Simulation summary

Formula; Symmetry; Case; Theory; Remark; E_vac − E_F [eV]; expt.
(11-20) HfZrCN surface; #156; 6.4 Å thick film; DFT (PBE); -; 3.51; -
NbW intermetallic; #65; (100) facet, 4.8 Å thick film; DFT (PBE); -; 3.73; -
TiSnSSe3; #6; atomically thin sheet, thickness of 3 layers; DFT (PBE); -; 5.70; -
(001) B20 CrSi surface; -; 11.4 Å thick film; DFT (PBE); doubtful; 4.26; CrSi (P213): work function 3.47 eV (298 K)